compound & space group & case & measured & functional & remark & result \\
\hline
MnZnOS & P3m1 & -0.75% uniaxial strain along [0001] & - & SevenNet-l3i5 (machine-learned potential) & without LO-TO splitting & highest-frequency Γ mode without LO–TO splitting 404 cm-1 \\
TiTaNbC$_3$ & P3m1 & - & - & GGA-PBEsol & - & D(E) averaged from about 0.4 eV below to about 0.4 eV above E$_F$ 0.318 states/eV per atom \\
lutetium tantalate & P-4m2 & - & - & WC & - & calculated E$_g$^dir 2.633 eV \\
CuAl2-type iron distannide & - & no spin & - & GGA-PBEsol & - & D(E) averaged from about 0.4 eV below to about 0.4 eV above E$_F$ 1.160 states/eV per atom; ΔE relative to the FM-initialized calculation 182.7 meV per Fe atom \\
Al3GaP2As2 & Fmm2 & - & - & GW (G₀W₀@PBEsol) & - & calculated E$_g$^dir 2.063 eV \\
Co$_2$PdNi & Pmmm & - & - & PET-OMat-S (machine-learned potential) & without LO-TO splitting & highest-frequency Γ mode without LO–TO splitting 243 cm-1 \\
CuCrTe$_2$ & P-4m2 & - & - & SevenNet-0 (machine-learned potential) & - & single-crystal elastic constant C44 15.79 GPa; ν (Hill average) 0.388; aggregate compressional wave velocity V$_P$ 3.323 km s⁻¹; transverse sound velocity v$_t$ of the polycrystalline aggregate 1.419 km s⁻¹; Debye temperature Θ$_D$ from the average sound velocity 157.4 K \\
hafnium germanate & P-42$_1$m & - & HfGeO4 (I41/a): bulk modulus 242 GPa & MACE-MPA-0 (machine-learned potential) & - & bulk modulus 187 GPa \\